Computed values

At the r2SCAN meta-GGA level, Ga$_5$AlAu$_3$La$_3$ (Cm) shows a ΔH$_f$ of -0.72 eV per atom.

According to PET-OMAD-S+D3(BJ) (machine-learned potential), ordered Al$_{0.5}$Ga$_{0.5}$Te$_{0.25}$Se$_{0.25}$S$_{0.5}$ (Cm) has a ΔH$_f$ of -0.57 eV per atom.

At the PET-MAD-S 1.6 (machine-learned potential) level, Al$_2$CaTe$_4$ (I422) shows a ΔH$_f$ of -0.92 eV per atom.

At the DFT (PBEsol) level, HfKO$_3$ (C2/m) shows a ΔH$_f$ of -2.59 eV per atom.

At the HSE06 hybrid DFT level, PbRhSc$_3$Y$_3$Si (P-6) (remark: doubtful: it includes the strain energy of another functional's geometry) shows a ΔH$_f$ of -0.73 eV per atom.

At the rVV10 level, TlRuOCl$_4$ (C2/m) shows a ΔH$_f$ of -0.96 eV per atom.

At the optB88-vdW level, an ultrathin sheet of InSe$_3$ (P1) (layer number N = 1) (remark: doubtful: it includes the strain energy of another functional's geometry) shows a ΔH$_f$ of -0.15 eV per atom.

According to r2SCAN meta-GGA, Zr3Ti3GaBiSb (#174) has a ΔH$_f$ of -0.62 eV per atom.

At the HSE06 hybrid DFT level, B$_3$AlNAs$_2$P (Amm2) shows a ΔH$_f$ of -0.28 eV per atom.

At the DFT (PBEsol) level, Al$_6$IrSi$_2$ (P-62m) shows a ΔH$_f$ of -0.29 eV per atom.

At the RPA@r2SCAN level, SnTiSr$_2$O$_6$ (Fm-3m) shows a ΔH$_f$ of -2.96 eV per atom.

At the MACE-MPA-0 (machine-learned potential) level, ordered Mg$_{0.25}$Cd$_{0.75}$S$_{0.75}$Se$_{0.25}$ (P3m1) shows a ΔH$_f$ of -0.82 eV per atom.

At the MACE-MPA-0 (machine-learned potential) level, MnCrSe$_4$ (P2/m) (remark: doubtful: it includes the strain energy of another functional's geometry) shows a ΔH$_f$ of -0.47 eV per atom.

At the HSE06 hybrid DFT level, AuRb$_5$O$_2$Te (P4/mmm) shows a ΔH$_f$ of -1.03 eV per atom.

According to DFT (PBEsol), W$_3$P$_2$N (R32) has a ΔH$_f$ of -0.19 eV per atom.

According to r2SCAN+D4, ordered In$_{0.5}$Ga$_{0.5}$P (P3m1) (remark: doubtful: it includes the strain energy of another functional's geometry) has a ΔH$_f$ of -0.39 eV per atom.

At the MACE-MPA-0 (machine-learned potential) level, Co$_9$MoTa$_2$ (P-3m1) shows a ΔH$_f$ of -0.16 eV per atom.

According to DFT-LDA, Sc$_2$Y$_3$ (R-3m) (remark: doubtful: it includes the strain energy of another functional's geometry) has a ΔH$_f$ of 0.10 eV per atom.

At the r2SCAN meta-GGA level, Hf2FeIn (P4/mmm) shows a ΔH$_f$ of -0.12 eV per atom.

At the r2SCAN meta-GGA level, ordered Li$_4$OBr$_{1.5}$Cl$_{0.5}$ (Amm2) shows a ΔH$_f$ of -1.95 eV per atom.

At the r2SCAN meta-GGA level, Al$_2$Ga$_5$N$_5$P$_2$ (Cm) shows a ΔH$_f$ of -0.65 eV per atom.

At the r2SCAN-L level, Ag$_2$NbHfGe$_4$ (Imma) (remark: doubtful: it includes the strain energy of another functional's geometry) shows a ΔH$_f$ of -0.17 eV per atom.

At the HSE06+D3(BJ) level, ZrSn3Te4S4 (P2/m) (remark: doubtful: it includes the strain energy of another functional's geometry) shows a ΔH$_f$ of -0.56 eV per atom.

According to r2SCAN meta-GGA, Au$_4$MnHf (P4/mmm) (remark: doubtful: it includes the strain energy of another functional's geometry) has a ΔH$_f$ of -0.45 eV per atom.

According to DFT (PBEsol), InAuSr (Pnma) has a ΔH$_f$ of -0.67 eV per atom.

At the HSE06 hybrid DFT level, ThCs$_2$I$_2$Br$_4$ (I4/mmm) shows a ΔH$_f$ of -1.94 eV per atom.

At the DFT (PBEsol) level, Ag3InTiSe4 (P-43m) shows a ΔH$_f$ of -0.42 eV per atom.

According to TM, ZnNbTi$_2$ (I4/mmm) (remark: doubtful: it includes the strain energy of another functional's geometry) has a ΔH$_f$ of -0.07 eV per atom.

According to r2SCAN meta-GGA, ordered Ga$_2$Si$_{0.5}$Ge$_{0.5}$Te (I-4) has a ΔH$_f$ of -0.22 eV per atom.

At the r2SCAN meta-GGA level, Al$_4$Se$_3$S$_2$ (C2/m) shows a ΔH$_f$ of -0.81 eV per atom.

At the DFT-LDA level, YAsO$_4$ (yttrium arsenate) (P6$_2$22) (remark: doubtful: it includes the strain energy of another functional's geometry) shows a ΔH$_f$ of -2.44 eV per atom.

According to rVV10, Mn$_2$TaS$_6$ (C2/m) has a ΔH$_f$ of -0.86 eV per atom.